Q: What does MN15-L give for La2NiS4 (space group Fmmm)?
A: The magnetic moment is 0.00 μB/atom.

Q: What does PBEsol give for Rb2LiCdF6 (space group Fm-3m) (+1% biaxial strain in the (001) plane)?
A: The density of states within about 0.2 eV of the Fermi level is 0.746 states/eV per atom, the energy relative to the unstrained cell is 0.330 meV/atom and the mean in-plane stress, positive in tension is 0.615 GPa.

Q: What does PBEsol give for Cu9In2Ge (space group P4/mmm)?
A: The volume is 13.2 Å³/atom.

Task: estimate the r²SCAN+D3(BJ) result for In4S2Se3Te (space group Pm) (at 1.5 GPa).
Answer: onset of strong absorption (10 per μm) 2.191 eV, reflectance at 589 nm 30.90 %, refractive index at 589 nm 3.450, extinction coefficient at 589 nm 0.411, refractive index at 193 nm 1.969 and extinction coefficient at 193 nm 1.941

Task: estimate the WC result for HfPt3Zn2 (space group P4/mmm).
Answer: density of states within about 0.2 eV of the Fermi level 0.458 states/eV per atom

Task: estimate the r2SCAN result for Ge3AsO4F3 (space group R3) (at 8 GPa).
Answer: hole mass (harmonic mean over directions) 2.679 m_e

Task: estimate the vdW-DF2 result for PdPtLiZn (space group I4/mmm).
Answer: formation energy -0.61 eV/atom

Q: What does PET-OMat-S (machine-learned potential) give for NbW2B6 (space group R-3m)?
A: The formation energy is -0.28 eV/atom.

Q: What does MS-PBEl give for Hf3ZrFe4 (space group P4/mmm) (remark: doubtful: it includes the strain energy of another functional's geometry)?
A: The formation energy is -0.34 eV/atom.

Task: estimate the PET-OMat-S (machine-learned potential) result for Zr2HgAl (space group Cmmm).
Answer: volume 20.5 Å³/atom

Task: estimate the PBEsol result for YMn2SnSi (space group I4mm) (+2% uniaxial strain along [110], other dimensions held).
Answer: calculated band gap 0.00 eV

Task: estimate the mBEEF result for Nb2Fe3Ni (space group R-3m) (spins parallel).
Answer: magnetic moment 0.53 μB/atom

Task: estimate the PBEsol+DMFT result for Mg3ZnV2O8 (space group R-3m) (+2.4% uniaxial strain along [0001]).
Answer: largest lasting moment of a d shell in the paramagnet 0.998 μB and largest instantaneous moment of a d shell 1.542 μB

Q: What does PET-OMat-S (machine-learned potential) give for TaZrCo4Mo2 (space group P-4m2) (remark: without LO-TO splitting)?
A: The highest zone-center phonon is 236 cm-1.

Task: estimate the r2SCAN result for SC16 GaAs.
Answer: shear modulus (Hill average) 50.33 GPa, Young's modulus (Hill average) 120.9 GPa, elastic constant C11 134.4 GPa, elastic constant C12 33.87 GPa, elastic constant C44 50.38 GPa and Vickers hardness (empirical estimate) 7.600 GPa
Experimentally, GaAs (F-43m) has a Young's modulus of 116 GPa. Experimentally, GaAs (cubic, F-43m) has a Knoop hardness of 750 kgf/mm², or 7.35 GPa (298 K). Experimentally, GaAs (phase not stated) has a shear modulus of 46.6 GPa (isotropic average).

Task: estimate the LDA result for Cr2PdTe6 (space group P-31m) (at 4 GPa).
Answer: density of states within about 0.2 eV of the Fermi level 0.429 states/eV per atom, spin polarisation near the Fermi level 39.03 % and largest spin moment on one atom 2.507 μB